With HSE06 hybrid DFT, we obtain for orthorhombic Ta-Nb-Co-Mo compound TaNb2Co2Mo (space group Cmmm) (lattice parameters set to TaNb2W2Mo values) (remark: without LO-TO splitting) a highest-frequency Γ mode without LO–TO splitting of 222 cm⁻¹. Calculations on CsZnSb (space group F-43m) with DFT (PBEsol) (remark: doubtful: the cell is unstable against strain in DFT) yield an elastic stiffness c11 of 68.50 GPa, an elastic stiffness c12 of 5.81 GPa and an elastic stiffness c44 of -20.71 GPa. With HSE06 hybrid DFT, we obtain for orthorhombic Pt-Pd-Ag-In compound PtPdAgIn (space group Pmmm) a softest optical mode frequency at q = 0 (negative if unstable) of 94.77 cm⁻¹. Calculations on cubic rubidium gallium hydride (RbGaH4) (space group F-43m) with HSE06 hybrid DFT yield an E_f of -0.2 eV per atom. Calculations on rhombohedral indium scandium oxide (InScO3) (space group R3c) with r2SCAN meta-GGA yield a theoretical band gap Eg of 3.5 eV. With DFT (PBEsol), we obtain for orthorhombic calcium magnesium oxide (space group Pmmn) ((001) in-plane biaxial strain of +1.6%) an E_strained − E_unstrained of 5.030 meV atom⁻¹ and a mean in-plane stress (negative in compression) of 4.284 GPa. Calculations on cubic Ta-Nb-Mo-Pd compound TaNbMoPd (space group F-43m) with mBEEF yield an E_f of -0.1 eV per atom. Calculations on orthorhombic barium tin sulfide (Ba2SnS4) (space group Ama2) with MACE-MPA-0 (machine-learned potential) (remark: without LO-TO splitting) yield a highest-frequency Γ mode without LO–TO splitting of 328 cm⁻¹. Calculations on InGeSbS (space group P3m1) with r2SCAN+D3(BJ) yield an E_f of -0.3 eV per atom. Calculations on tetragonal LaCoBN (space group P4/nmm) with HSE06 hybrid DFT yield an elastic stiffness c33 of 318.2 GPa, an elastic stiffness c44 of 68.56 GPa, a Poisson's ratio from the Hill-averaged bulk and shear moduli of 0.293, a longitudinal sound velocity vl (polycrystalline) of 6.232 km/s, an aggregate shear-wave velocity VS of 3.370 km/s and a θD^el of 481.2 K. Calculations on orthorhombic indium aluminum antimonide (In3AlSb4) (space group Pmm2) with r2SCAN meta-GGA yield an E_f of -0.2 eV per atom. Calculations on monoclinic InAlB2N4 (space group Pm) with DFT-LDA yield an electron band mass of 0.41 m_0.